Calculated properties

RPBE predicts that the (110) surface of CdSe (Fm-3m) (12.0 Å film) has an E_vac − E_F of 4.83 eV.
PET-OMAD-S (machine-learned potential) predicts that α-CdSO4 (100) (6.5 Å slab) has a surface energy of 0.38 J/m^2.
GGA-PBE gives neutral O in an interstitial position in W2NbSi6 (C2/m, no. 12) (27-atom supercell, referenced to the pure elements) an energy of formation of 0.43 eV.
MACE-MPA-0 (machine-learned potential) gives MoP2 (C2/m, no. 12) a G_H of 88.65 GPa and an aggregate Young's modulus Y (VRH) of 225.9 GPa.
GGA-PBEsol predicts that the (110) surface of Co2Pd (I4/mmm) (5.5 Å film) has a surface energy of 2.32 J/m^2.
GGA-PBE gives FeSi-type RuSi (001) (P2_13, no. 198) (9.3 Å slab) (remark: doubtful: it includes the strain energy of another functional's geometry) a surface energy of 2.06 J/m^2.
r2SCAN meta-GGA predicts that Sn2GeSiO8 (Pmmm) has a volume of 10.4 A^3/atom.
GGA-PBEsol predicts that BiIn (100) (P4/nmm, no. 129) (9.8 Å slab) has a surface energy of 0.49 J/m^2.
HSE06 hybrid DFT predicts that a neutral O monovacancy (4-fold site) in TiZr3O8 (I-42m, no. 121) (supercell of 24 atoms) has a calculated widest gap in the density of states around E_F of 3.085 eV and a calculated HOMO-LUMO energy gap ΔE_HL of 1.704 eV.
HSE06@PBE predicts that AlBiO3 (001) (C2/m, no. 12) (13.5 Å slab) has an E_vac − E_CBM of 3.35 eV.
r2SCAN meta-GGA gives PtSnZr2S8 (C2/m, no. 12) a conduction-band effective mass of 0.44 m₀.
WC gives a neutral La monovacancy in AlLaSi (I4_1md, no. 109) (30-atom supercell, referenced to the pure elements) (remark: doubtful: it includes the strain energy of another functional's geometry) an energy of formation of 4.43 eV.